Calculated properties

compound	system	theory	remark	result
reaction Mo(acac)* → Mo(CH3C(O)CHC(CH2)O)* + H* on Mo(111)	acac: acetylacetonate	harmonic transition-state theory on optB88-vdW//rev-vdW-DF2	the same calculation in rev-vdW-DF2 missed its lab check on barriers	log₁₀ of the forward rate constant k$_{f}$ (s⁻¹) at 200 °C 8.4; log₁₀ of the forward rate constant k$_{f}$ (s⁻¹) at 300 °C 9.2; log₁₀ of the forward rate constant k$_{f}$ (s⁻¹) at 400 °C 9.7; log10 of the reverse rate constant in s⁻¹ at 300 °C, per site at unit coverages 3.3
gas-phase oxidative addition of H$_{2}$ to IrCl(CO)$_{3}$ to form IrH$_{2}$Cl(CO)$_{3}$	-	ωB97X-D3(BJ)	-	Hirshfeld charge of Ir in the first reactant 0.00 e; length of the reacting H–H bond in the second reactant 0.76 angstrom; Mayer bond order (MBO) of the second reactant's reacting H–H bond 1.00
V_O near the a-SiO$_{2}$/a-InGaZnO$_{4}$ interface, model 2	1.7 Å into the amorphous SiO2 from interface 1	DFT (r2SCAN)	one site in one model; shallow levels aren't counted; includes a wider rearrangement of the stack	stable charge state at the VBM of amorphous InGaZnO$_{4}$ 2 e; charge state of lowest formation energy at the conduction band minimum of amorphous InGaZnO$_{4}$ 0.00 e
Si(111) with a full monolayer of H in on-top sites	gain peak (mostly the antisymmetric C-H stretch of CH3 bonded to N) in the infrared difference spectrum (after less before, reacting groups only, field normal to the surface, 20 cm-1 line width) of the step Si-H* + Hf(NEtMe)4 → Si-Hf(NEtMe)3* + HNEtMe, 1.2 nm² cell	r2SCAN+rVV10	not checked against measurements; this method's intensities are noisy on Si and Ge, and weak ones by twofold or more; the product may have lower forms	IR intensity gain per cell, expressed as a single line of equal peak height 40 km/mol